Computed values

Crystal, Symmetry, Case, Method, Net magnetic moment [μB/atom]
Mo3PbO8, No. 71, -, PBEsol, 0.2
MnFe3, No. 51, "uniaxially strained by +4.5% along [100], zero transverse strain", HSE06, 3.0
Ni2FeGaN, No. 123, -, PBEsol, 0.4
Ti4CrN4, No. 87, -, LDA, 0.0
Fe2Co2Pd3, R3m, +2.4% biaxial strain in the (0001) plane, SOGGA, 1.5
RuCu4Au4, No. 139, -, r²SCAN, 0.2
Mn4NbGa3, No. 139, -, MS1, 1.5
corundum-type vanadium(III) oxide, No. 167, "uniaxially strained by +3% along [11-20], zero transverse strain", r²SCAN, 0.8